melt-quenched amorphous InGaZnO4 (quench rate 270 K/ps), Ga atom (bonded to 4 O at 1.84 to 1.93 Å), non-defective cell, melt-quench realization 3 / DFT (r2SCAN) (remark: such values missed their lab check; a learned potential made the glass) / ⁷¹Ga quadrupole coupling constant (C_Q): 23.7 MHz / asymmetry parameter of the nuclear quadrupole interaction: 0.29